Calculations on the (100) surface of Ti2Co2Cu intermetallic (P4/mbm) (13.3 Å thick film) with DFT (PBEsol) yield a surface energy σ of 2.41 J/m2.
With vdW-DF3-opt2, we obtain for a Si2CGe(010) slab (Cm) (10.0 Å thick film) (remark: doubtful: it includes the strain energy of another functional's geometry) a surface energy σ of 1.21 J/m2.
Calculations on the (001) surface of YGaF6 (yttrium gallium fluoride) (Fm-3m) (12.2 Å thick film) with HSE06 hybrid DFT yield an electron affinity of 2.81 eV.
With DFT (PBEsol), we obtain for Rb2NaZrOF5 (I4mm) a me* of 5.38 m_0.
Calculations on the (100) surface of CaAu2GaAl intermetallic (P4/nmm) (4.3 Å thick film) with optPBE-vdW yield a workfunction of 3.95 eV.
Calculations on a (11-20)-cut slab of PbTe (lead telluride) (t ≈ 11 Å, outermost Pb atoms replaced with Hg) with HISS yield a calculated energy band gap of 0.76 eV.
With r2SCAN meta-GGA, we obtain for the (100) surface of Ti2NbZn intermetallic (I4/mmm) (7.9 Å thick film) a density of states N(E) averaged over approximately EF ± 0.2 eV of 1.261 states/eV per atom.
With DFT (PBEsol), we obtain for a neutral Ag monovacancy (site 3 of 3) in Ag5Cu4 intermetallic (P-3m1) (36-atom simulation cell) a density of states N(E) averaged over approximately EF ± 0.4 eV of 0.290 states/eV per atom.
With PET-MAD-S 1.6 (machine-learned potential), we obtain for Ti2TaGe (P4/mmm) a lowest zone-center optical phonon frequency (negative if imaginary) of 142.9 cm⁻¹.
With HSE06 hybrid DFT, we obtain for an ordered In0.2Ga0.8Sb(100) slab (I-4) (14.7 Å thick film) an electron affinity of 3.88 eV.
With DFT (PBEsol), we obtain for a neutral Pt monovacancy in YPt2Al intermetallic (R-3m) (32-atom simulation cell) a density of states N(E) averaged over approximately EF ± 0.4 eV of 0.472 states/eV per atom.
Calculations on LaTaN2O (P21/m) with r2SCAN meta-GGA yield a mh* (harmonic average over directions) of 1.030 m_0.
With HSE06 hybrid DFT, we obtain for a neutral La monovacancy (site 2 of 4) in La9AlSn2 intermetallic (P4/mmm) (24-atom simulation cell) a density of states N(E) averaged over approximately EF ± 0.4 eV of 0.963 states/eV per atom.
With HLE16, we obtain for Au substituting for Ge (6-fold site) in CaGe2O5 (Pbam) (1 in 8) a net spin magnetisation per cell of 0.999 μ_B and a largest local magnetic moment (spin contribution) of 0.415 μ_B.
With DFT-LDA, we obtain for a neutral Ga monovacancy (9-fold site) in La2ZnGa2 intermetallic (C2/m) (30-atom simulation cell) a density of states N(E) averaged over approximately EF ± 0.4 eV of 0.776 states/eV per atom.
With HSE06+D3(BJ), we obtain for Bi incorporated on the S sublattice (site 2 of 3) in MoVS3Se (Pmm2) (sublattice concentration 1/12) (remark: doubtful: this method may have relaxed the cell to another structure than the given one) a density of states N(E) averaged over approximately EF ± 0.4 eV of 0.248 states/eV per atom.
With r2SCAN meta-GGA, we obtain for Zn substituting for Ge (5-fold site) in Y2Cu4AlGe3 (C222) (1 in 9) a substitution energy of 0.97 eV.
With HISS, we obtain for Ag incorporated on the K sublattice (10-fold site) in K3PdH5 (potassium palladium hydride) (P4/mbm) (sublattice concentration 1/12) a calculated widest gap in the density of states around EF of 4.523 eV and a calculated electronic gap between occupied and empty levels of 4.523 eV.
Calculations on a neutral Pt monovacancy (site 4 of 4) in Ca3LaPt8 intermetallic (P1) (36-atom cell, chemical potentials of the pure elements) with MACE-MPA-0 (machine-learned potential) yield a formation energy of 2.23 eV.
With r2SCAN meta-GGA, we obtain for the (100) surface of ZrFe4Si2 (zirconium iron silicide) (P42/mnm) (3.4 Å thick film) (remark: doubtful) a workfunction of 4.35 eV.
Calculations on Cu3CdSn2O6 (P4mm) with BEEF-vdW yield a density of states N(E) averaged over approximately EF ± 0.4 eV of 0.256 states/eV per atom.
Calculations on a neutral W-on-Ni antisite (site 2 of 2) in WPtNi2 (I-4m2) (36-atom cell, from the pure elements) with DFT (PBEsol) yield a formation energy of 1.39 eV.
Calculations on Sc2Au3Ag intermetallic (P4mm) with r2SCAN meta-GGA yield a volume per atom of 18.4 Å³ per atom.
Calculations on neutral C in an interstitial position in NbIr2Rh intermetallic (P4/mmm) (32-atom simulation cell) with HSE06 hybrid DFT yield a density of states N(E) averaged over approximately EF ± 0.4 eV of 0.342 states/eV per atom.
Calculations on the (11-20) surface of MgTi2C (magnesium titanium carbide) (R-3m) (7.7 Å thick film) with AM05 yield a calculated energy band gap of 0.00 eV.
With HISS, we obtain for Y incorporated on the La sublattice (site 1 of 2) in Ca3La3Sn4 intermetallic (Amm2) (sublattice concentration 1/9) a density of states N(E) averaged over approximately EF ± 0.4 eV of 0.438 states/eV per atom.
With EAM (force field), we obtain for Ta2WCo9 intermetallic (P-3m1) a bulk elastic modulus of 215 GPa.
Calculations on P substituting for S (site 3 of 4) in Cd6ZnS4Se3 (R3m) (1 in 12) with AM05 yield a calculated widest gap in the density of states around EF of 0.693 eV and a calculated electronic gap between occupied and empty levels of 0.000 eV.
With DFT (PBEsol), we obtain for a (100)-cut slab of MnAl3 intermetallic (t ≈ 9 Å, outermost Al atoms replaced with Ga) a ⟨dNN⟩ of 2.391 Å, a thickness t measured between outermost atomic centres of 7.832 Å and a nearest-neighbor distance between a substituted site and the rest of the film of 2.492 Å.
With r2SCAN meta-GGA, we obtain for YCuBC (P4/nmm) a volume per atom of 12.6 Å³ per atom.
Calculations on the (010) surface of BaAgBiTe3 (barium silver bismuth telluride) (P21/m) (9.0 Å thick film) with r2SCAN meta-GGA yield an IP of 4.85 eV.
With SevenNet-l3i5 (machine-learned potential), we obtain for F incorporated on the O sublattice (next to 2 Ru) in Ca2Ru2O7 (calcium ruthenium oxide) (I41/amd) (sublattice concentration 1/28) a substitution energy of -1.49 eV.